DFT results

an O vacancy with added N near the interface of amorphous HfO2 on amorphous InGa3Zn2O8 (1.0 Å into the amorphous HfO2 from interface 1) was studied in TASK (remark: one site in one model; a metastable level in HSE06; includes a wider rearrangement of the stack; the same calculation in HSE06 missed its lab check), where its thermodynamic transition level ε(+3/+2) relative to the valence band maximum of amorphous InGa3Zn2O8 equals 1.99 eV, its thermodynamic transition level ε(+2/+1) relative to the valence band maximum of amorphous InGa3Zn2O8 equals 1.26 eV and its thermodynamic transition level ε(+1/0) relative to the valence band maximum of amorphous InGa3Zn2O8 equals 1.68 eV.

Within TASK, O-vacancy defect near the interface of an amorphous Al2O3 film on amorphous InGa3Zn2O8 (0.8 angstroms inside the InGa3Zn2O8 (amorphous) from interface 2) (remark: one site in one model; one charge is only metastable; the glass itself may hold the carrier; a lower structure may be missing; the same calculation in HSE06 missed its lab check) is found to have a thermodynamic transition level ε(+2/0) relative to the valence band maximum of amorphous InGa3Zn2O8 of 2.90 eV.